r2SCAN+rVV10 gives the band of the Si-O stretch of OH bonded to Si (the higher in wavenumber of 2 such; one mode per cell) at the reacting site before the step O-H* + MoO2Cl2 → O-MoO2Cl* + HCl on OH-terminated 4H-SiC(0001) (one OH per surface Si atom) (lateral cell size 1.0 nm²) (remark: an idealized termination) a harmonic wavenumber of 926 cm-1 and a harmonic wavenumber with D in place of H of 923 cm-1.